First-principles data

[DFT-r2SCAN] Ca-Ta-Ru compound CaTaRu₂ in P4/mmm, no. 123: absorption of a small sphere in water (400 to 700 nm) = 14 μm²/μm³, absorption of a small sphere in water (700 to 1350 nm) = 6.4 μm²/μm³
[DFT-r2SCAN] Sc3Au in Pnma: absorption of a small sphere in water (400 to 700 nm) = 18 μm²/μm³, absorption of a small sphere in water (700 to 1350 nm) = 4.7 μm²/μm³
[DFT-r2SCAN] Ag₃Ca₃AsP₂ in P6̄2m, no. 189: absorption of a small sphere in water (400 to 700 nm) = 6.0 μm²/μm³, absorption of a small sphere in water (700 to 1350 nm) = 1.6 μm²/μm³
[DFT-r2SCAN] Y-Co-Al compound YCo₂Al₅ in Immm, no. 71: absorption of a small sphere in water (400 to 700 nm) = 14 μm²/μm³, absorption of a small sphere in water (700 to 1350 nm) = 6.6 μm²/μm³
[DFT-r2SCAN] tantalum gallium silicide Ta₅Ga₂Si in I4/mcm, no. 140: absorption of a small sphere in water (400 to 700 nm) = 13 μm²/μm³, absorption of a small sphere in water (700 to 1350 nm) = 4.6 μm²/μm³
[DFT-r2SCAN] Nb-W-Pd compound NbWPd₆ in Pmm2, no. 25: absorption of a small sphere in water (400 to 700 nm) = 8.0 μm²/μm³, absorption of a small sphere in water (700 to 1350 nm) = 2.9 μm²/μm³
[DFT-r2SCAN] La-Au-Cd compound LaAuCd in P6̄2m, no. 189: absorption of a small sphere in water (400 to 700 nm) = 23 μm²/μm³, absorption of a small sphere in water (700 to 1350 nm) = 5.5 μm²/μm³
[DFT-r2SCAN] La-Ag-Al compound La₂Ag₄Al₅ in Fmmm, no. 69: absorption of a small sphere in water (400 to 700 nm) = 15 μm²/μm³, absorption of a small sphere in water (700 to 1350 nm) = 4.6 μm²/μm³